Simulation summary

triclinic Ca$_3$CuFe$_{12}$Ti$_{16}$O$_{48}$ [P1] was studied in r2SCAN+U, where its calculated VBM–CBM gap equals 1.02 eV.
Within DFT-r2SCAN, orthorhombic ThGe$_2$(0 4 1) surface [Cmmm] is found to have a surface formation energy of 1.13 J m-2.
tetragonal MgCd$_4$O$_5$ [I$\bar{4}$] was studied in DFT-r2SCAN, where its elastic shear modulus equals 21 GPa and its E equals 60 GPa.
Within DFT-r2SCAN, orthorhombic Y$_3$Co$_4$ [Immm] is found to have a formation energy of -0.10 eV per atom.